DFT results

HSE06 on r2SCAN geometries gives the 12 Ga atoms in amorphous gallium zinc oxide with an atomic Ga:Zn ratio of 1:5 (defect-free, melt-quenched sample 5) (remark: such values missed their lab check; a learned potential made the glass) a ⁷¹Ga C_Q magnitude averaged over all sites of 14.2 MHz.